Calculated properties

Formula, Space group, System, Theory, Remark, Result
anatase titanium dioxide, "I4_1/amd, No. 141", "Mg-Y pair (MgTi–YTi), charge -1, atom: Mg with 6 O at 1.91 to 2.10 Å, part of the defect", PBEsol ΔSCF on r2SCAN geometries, "such values missed their lab check, which had only other elements; the frozen core may make Mg's shifts 10 to 20% too large", Mg 2p core-level shift with respect to Mg_Ti in the -2 charge state 0.17 eV
Q³ α-cristobalite SiO2(101) surface (4.9 SiOH nm⁻²), -, "band of the Hf-N stretch of N bonded to two C and Hf (mixed with the rock of CH3 bonded to C; one mode per cell) at the reacting site before the step O-Hf(NEtMe)(OH)2* + H2O → O-Hf(OH)3* + HNEtMe (earlier: Hf(NEtMe)4 binds at O-H and loses NEtMe as HNEtMe, then H2O replaces the grafted group's NEtMe with OH, releasing HNEtMe (twice)), 1.6 nm² per periodic cell", r2SCAN+rVV10, -, d_avg of the bonds involved in the stretching mode 2.006 angstrom; bond-projected interatomic force constant in Cartesian coordinates 19.7 eV/Å²
"Ni(CH2CHCH2)2* on Si-precovered Ni-terminated δ-Ni2Si(100) (cell axes ordered b < a < c, 13.4 Si per nm²)", -, slab cell with a surface area of 1.05 nm², rev-vdW-DF2, this method missed its lab check on clean surfaces; the surface itself rearranges, adsorption energy (negative values indicate binding) -2.93 eV
monoclinic gallium oxide, -, "F-Fe pair (FO–FeGa), charge +1, spin 5/2, on the O site with 3 Ga at a mean 1.91 Å and the Ga site with 6 O at a mean 2.00 Å, about C1 symmetry, nucleus: O with 3 Ga at 1.87 to 2.14 Å and 1 Fe at 2.02 Å, 2.02 Å from the atom with the most spin", hybrid DFT (HSE06), -, isotropic hyperfine parameter a for ¹⁷O -10.2 MHz; uniaxial hyperfine constant b of the oxygen-17 nucleus (A∥ = a + 2b) -2.84 MHz; ¹⁷O quadrupole coupling constant -2.55 MHz; EFG asymmetry (V_xx − V_yy)/V_zz 0.19; Voronoi spin population of the atom 0.096 electrons; N_s↑ − N_s↓ in the atom's PAW sphere 0.006 electrons
[Cr(C6H4O2)2(H2O)2]⁻(aq), -, "octahedral, quartet, ligand bound by 4 phenolic O; ligand, in any protonation state: catecholate", B3LYP-D4/C-PCM with no outer waters, -, highest vibrational wavenumber in the harmonic approximation 3816 cm^-1
monoclinic HfO2, P21/c, "S on O's site, charge +4, on the O site with 3 Hf at 2.04 to 2.14 Å", DFT (r2SCAN), "metastable, as the same atoms form a lower defect", net Bader charge of one oxygen atom located 3.6 Å from the centre of the defect -1.29 e; net Bader charge of one oxygen atom located 3.7 Å from the centre of the defect -1.35 e; net Bader charge of one hafnium atom located 3.8 Å from the centre of the defect 2.65 e; net Bader charge of one oxygen atom located 4.1 Å from the centre of the defect -1.32 e
water attack on cluster-modeled SiO2 (SiF3-OSi(OH)3) with Si-O bond rupture in aqueous solution, -, "+6 explicit H2O, pure H2O, associative", ωB97M-V/SMD//B3LYP-D4, this method missed its lab check, "gas-phase ΔE_el part of the activation Gibbs energy at 25 °C 73.1 kJ mol⁻¹; continuum solvation contribution to the Gibbs energy of activation at 25 °C -34.0 kJ mol⁻¹; zero-point vibrational energy (ZPVE) contribution to the Gibbs energy of activation at 25 °C -9.4 kJ mol⁻¹; thermal correction to ΔH‡ at 25 °C (ZPE not included) 0.9 kJ mol⁻¹; entropic component of the activation free energy (−TΔS, 25 °C) -2.3 kJ mol⁻¹"
reaction Rh(cod)(Cp)* → Rh(cyclo[CCHCHCHCH])(cod)* + H* on Rh(211) precovered with 7.9 NH per nm², -, "1.78 nm² cell, cod: 1,5-cyclooctadiene", RPBE//rev-vdW-DF2, it binds differently on the clean surface, "transition-state destabilisation relative to the clean surface, both energies referenced to the gas (positive = less stable) 0.96 eV"
Ir(Me-amd)(CO)2 adsorbed on Ir(111) precovered with 5.0 C2H5 per nm², -, "1.61 nm² cell, Me-amd: N,N'-dimethylacetamidinate", optB88-vdW//rev-vdW-DF2, the same calculation in rev-vdW-DF2 missed its lab check on clean surfaces, adsorption energy (negative values indicate binding) -1.30 eV; adsorption energy difference from the bare surface (positive if weaker) 2.06 eV
gaseous GaCl2(hfac), -, name: dichloro(hexafluoroacetylacetonato)gallium, binary-encounter-Bethe (BEB) theory on Hartree-Fock orbitals with an ωB97M-V threshold, not checked against measurements, total electron impact ionisation cross-section at 100 eV 22.0 Å²; total electron impact ionisation cross-section at 200 eV 19.5 Å²; total electron impact ionisation cross-section at 500 eV 12.6 Å²; total electron impact ionisation cross-section at 1000 eV 8.01 Å²
amorphous In-Ga-Zn oxide (In:Ga:Zn = 5:1:6), -, "O atom (neighbours In at 2.05 Å (which has 3 O), In at 2.10 Å (6 O), In at 2.19 Å (6 O); 3.58 Å from the defect) at an O vacancy with one H 2.7 Å away (charge 0; as H on metal; the missing O was bonded to 2 In and 2 Zn; the metals nearest to the vacant site are In at 2.0 Å, Zn at 2.0 Å, In at 2.2 Å, Zn at 2.7 Å and Ga at 3.6 Å)", DFT (r2SCAN), not checked against measurements; a learned potential made the glass; this form is never the stable one in HSE06, ¹⁷O isotropic hyperfine coupling constant -35.9 MHz; oxygen-17 principal hyperfine parameter A of smallest magnitude -22.7 MHz; principal ¹⁷O HFCC (middle in magnitude) -23.1 MHz; ¹⁷O hyperfine tensor eigenvalue of greatest magnitude -62.0 MHz
cyclic surface species [CCHCHCHCH] on the Al termination of NiAl(100), -, -, RPBE//rev-vdW-DF2, the same calculation in rev-vdW-DF2 missed its lab check, "formation energy (reference species: CH4(g), H2(g)) 5.93 eV"
a Si dangling bond (backed by two N and one O) with added O near the interface of Si4O5N2 on Si(001), -, 4.1 Å into the amorphous Si4O5N2 from interface 1, hybrid DFT (HSE06), one site in one model; the passivant also bonds to other atoms; its rebonding leaves an atom further out short of a bond, "net magnetic moment (spin only) in charge state -1 0.00 μB; nearest-neighbour distance of the O atom (O–Si), q = -1 1.642 angstrom; IAO atomic charge of O for the defect in charge state -1 -0.93 e"
β-phase Si3N4(0001) with surface group densities of 6.0 nm⁻² (NH2) and 6.0 nm⁻² (NH), -, "reaction N-SiH2(NEt2)* + NH2 → N-SiH2(NH2)* + NEt2 (ligand's substitution by a radical; following N-H* + SiH2(NEt2)2 → N-SiH2(NEt2)* + HNEt2; the grafted Si is bonded to one NH of the surface), in-plane supercell area 1.50 nm²", HSE06-D3(BJ)//r2SCAN+rVV10 with a CCSD(T) cluster correction, not checked against measurements, "energy of reaction between isolated reactants and isolated products -0.41 eV; E_rxn with the gaseous product still adsorbed, relative to the separated reactants -0.72 eV; desorption energy of the gaseous product 0.31 eV"
cluster of 4 In atoms on a MoTe2 monolayer, -, most stable isomer not lying flat on the surface, r2SCAN+rVV10, -, "min. d(In–In), intracluster 2.78 angstrom; shortest distance to a surface Te atom 3.03 angstrom; q_B(cluster) 0.51 e; cluster net spin magnetic moment from Hirshfeld analysis 0.0 μB; E_adh, frozen free-cluster reference (positive = bound) 1.84 eV"
adsorbate-free Ta(110), -, "Si atom (in SiH3; bonded to 3 H, and to 3 Ta of the surface) of the adsorbed product of the step SiH4 → SiH3* + H*, coverage = 0.81/nm2", r2SCAN+rVV10, the product may have lower forms, distance from Si to its nearest bonded H neighbour 1.49 angstrom; largest bond length d(Si–H) 1.67 angstrom; shortest Si(adsorbate)–Ta(surface) bond length 2.60 angstrom; distance from Si to the farthest surface Ta atom bonded to it 2.63 angstrom; height above the topmost non-hydrogen atom of the adsorbate-free surface 1.9 angstrom
the transition state of the gas-phase reaction Ru(C2H5)Cp(CO)2 + Si(CH3)(OSiH3)3 → Ru(CH3)Cp(CO)2 + Si(OSiH3)3(CH2CH3), -, singlet path; second reactant: a molecular model of a methyl; surface modeled: a low-k organosilicate, ωB97X-D3(BJ), -, r_Si–C (forming bond) 2.73 angstrom; Mayer bond order of the forming Si-C bond 0.12
copper, "Fm-3m, No. 225", "[001]-oriented step edge on the (110) face, no reconstruction, monolayer-high", LDA on rescaled PBEsol geometries, not checked against measurements; not resolved from the numerical error, step interaction parameter A (E_int/L = A/w² for step length L and terrace width w) 13 meV Å
the aqueous cleavage of the Ti-O bond of Ti(OH)2F-OTi(OH)3 (a cluster model of TiO2) by H3PO4, -, "3 further explicit waters, etchant at 1 mol/L, a path on which the metal first binds the new group", PBE0-D3(BJ)/SMD//B3LYP-D4, "this method missed its lab check; includes the metal's uptake of water; the metal may hold too few waters; forms with a further bridge, which can be much lower, were left out", "ΔG of the reactant complex vs. separated reactants (25 °C) -21.8 kJ mol⁻¹; first transition-state free energy referenced to the reactants at infinite separation (titanium–oxygen bond formation, 25 °C) 1.0 kJ mol⁻¹; Gibbs free energy of the first intermediate (bond intact, new non-water ligand on the metal) relative to the separated reactants at 25 °C -38.3 kJ mol⁻¹; relative Gibbs energy of TS2 (2 H transfers, 25 °C, separated reactants = 0) -4.4 kJ mol⁻¹; Gibbs free energy of the second intermediate (bond intact, new non-water ligand on the metal) relative to the separated reactants at 25 °C -26.6 kJ mol⁻¹; ΔG of the product complex vs. separated reactants (25 °C) -3.9 kJ mol⁻¹"
InGaZnO4, P2/m, "Mg on Zn's site next to N on O's site, with its cations ordered, on the O site with 2 Ga + 2 Zn neighbours at a mean 1.99 Å, net spin 2 μB at charge +3 and 1 μB at charge +2, in a metastable form at charge +3", HISS, "one charge is never the lowest (negative U); the pair isn't bound at some charges; such barriers missed their lab check, and real ones can be far lower", classical electron capture barrier at charge +3 from the configuration coordinate diagram 0.14 eV; electron capture barrier from Marcus theory (initial charge state +3) 0.17 eV; classical hole capture barrier at charge +2 from the configuration coordinate diagram 0.01 eV; hole capture barrier from Marcus theory (initial charge state +2) 0.01 eV
zinc-blende SiGe, F-43m, "Fe on Si's site, an ordered alloy, charge -2, spin 2, about Td symmetry, nucleus: Ge with 4 Si at 2.39 to 2.40 Å, 9.92 Å from the atom with the most spin, mean of 12 alike", hybrid DFT (HSE06), -, Voronoi spin population of the atom 0.001 electrons; N_s↑ − N_s↓ in the atom's PAW sphere -0.001 electrons; p-orbital spin population in the atom's PAW sphere 0.003 electrons
gallium nitride, -, "Fe-N pair (Fe_Ga–N_i), total spin moment of 3 μB in the +1 charge state and 4 μB in the 0 charge state, with a metastable structure in the +1 charge state", HISS, may be a broken-symmetry spin state; such values missed their lab check, "spectral width of the emission at T = 0 K (h⁺ capture, initial q = 0) 0.47 eV"
a free-standing (001) film of 6 cation layers cut from antipolar orthorhombic (Pbca) ZrO2, -, "indexed on a 10.1 × 5.3 × 5.1 Å cell, bare, doped with 1 Ge for Zr per 53 Å² cell, dopants in the second cation layer", PBEsol on r2SCAN+rVV10 geometries, the same calculation in r2SCAN+rVV10 missed its lab check, "ΔE_seg(Ge) relative to the middle of the film, < 0 if favorable -0.610 eV per Ge"
a bilayer of GaSe-type Ga2SeTe (Se-Ga-Ga-Te from the bottom) on SnSe2 in AbC AbbA stacking, -, "sites lettered from the bottom, anions in capitals, strained to a common lattice", DFT-LDA, "not checked against measurements; rough, as the gap is nearly or fully closed", VBM energy with the top-side vacuum level set to zero -5.005 eV; conduction band edge with respect to the vacuum level above the slab -4.982 eV
non-crystalline In-Zn oxide of metal composition In:Zn = 1:3, -, "H atom (neighbours Zn at 1.67 Å (which has 3 O), In at 2.00 Å (3 O); nearest O at 2.41 and 2.56 Å) at an O vacancy holding one H (charge -1; as H on metal; the missing O was bonded to 3 In and 1 Zn; nearest metals In at 1.6 Å, In at 2.0 Å, Zn at 2.3 Å, In at 2.7 Å and In at 3.6 Å)", HSE06 on r2SCAN geometries, "such values missed their lab check, which had only other elements; a learned potential made the glass; it may ionize in a larger cell; metals trap two of the electrons, and in HSE06 such forms are almost never as stable as charge +1", C_Q(²H) 0.058 MHz; electric-field-gradient (EFG) asymmetry η 0.31
"acetic acid adsorbed on Pt(111), with a quarter layer of O in fcc hollows (2×2)", -, "coverage 0.94 per nm², intact", vdW-DF2, "not checked against measurements; at best metastable, as a reacted form is lower in r2SCAN+rVV10", E_ads (negative for stable adsorption) -0.57 eV
non-crystalline Ga-Zn oxide of metal composition Ga:Zn = 1:5, -, "O atom (neighbours Zn at 1.92 Å (which has 4 O), Zn at 1.94 Å (4 O), Zn at 1.99 Å (4 O), Zn at 2.03 Å (4 O)), defect-free quenched configuration #6, spectral broadening 1 eV, measured ZnO peak used as the energy calibration standard", LAK with a full core hole on r2SCAN geometries, not checked against measurements; a learned potential made the glass, "σ_peak (O K-edge absorption, 1st of 3 peaks) 0.96 Mb; peak absorption cross section at the oxygen K edge (2nd peak out of 3) 1.07 Mb; maximum cross-section of the 3rd of 3 peaks in the O K-edge absorption spectrum 0.43 Mb"
non-crystalline In-Ga oxide of metal composition In:Ga = 1:5, -, "Ga atom (bonded to 5 O; to 4 O without the defect; 3.82 Å from the defect) at an O vacancy (charge +2; the missing O was bonded to 3 Ga; nearest metals Ga at 1.6 Å, Ga at 2.4 Å, Ga at 3.1 Å, In at 3.3 Å and Ga at 3.6 Å)", DFT (r2SCAN), "such values missed their lab check; a learned potential made the glass; includes a lasting rearrangement of the glass; the sign means little, as η is near 1", nuclear quadrupole coupling constant C_Q of ⁷¹Ga -17.9 MHz; electric-field-gradient (EFG) asymmetry η 0.98
"cerium-doped c-SrTiO3 (Pm-3m) (Ce on 6.25% of Ti sites, 1.0×10²¹ Ce atoms per cm³)", -, "periodic neutral impurities, r2SCAN lattice of the undoped host, spin-orbit coupling neglected", TASK on r2SCAN geometries, not checked against measurements; forms that distort the whole host were lower, "conduction band velocity normalized to the undoped band's at the level one electron per dopant would reach (corrected for the dopant array's band folding) 1; unfolded CB spectral weight at E_F assuming 1 e⁻ per dopant 70 %; contribution of cerium orbitals to the conduction band at the hypothetical Fermi surface for one electron per dopant 0.4 %; fraction of the conduction band on the replaced host atom prior to doping, at the filling level for one electron per dopant 6.0 %"
"top-layer ZrSSe (Se-Zr-S from the bottom) over bottom-layer GaSe, AbbA CbA stacking", -, "site letters run upward, cations lowercase and anions uppercase, layers constrained to equal in-plane lattice constants", rev-vdW-DF2, not checked against measurements, VBM energy with the top-side vacuum level set to zero -5.897 eV; conduction band edge with respect to the vacuum level above the slab -5.316 eV
non-crystalline Ga-Zn oxide of metal composition Ga:Zn = 5:1, -, "Ga atom (bonded to 4 O; 2.92 Å from the defect) at an O vacancy holding one H (charge +1; as H on metal; the missing O was bonded to 3 Ga; nearest metals Ga at 1.7 Å, Ga at 2.3 Å, Ga at 2.5 Å, Ga at 2.9 Å and Ga at 3.3 Å)", DFT (r2SCAN), such values missed their lab check; a learned potential made the glass, nuclear quadrupole coupling constant C_Q of ⁷¹Ga 25.6 MHz; electric-field-gradient (EFG) asymmetry η 0.47
iridium oxide, "P4_2/mnm, No. 136", Zn substituting for Ir (ZnIr), DFT (r2SCAN), -, q_Bader(Zn) 1.45 e; μ(Zn) 0 μB; relaxation volume ΔV_rel -0.1 Å3; minimum Zn-O distance 2.01 angstrom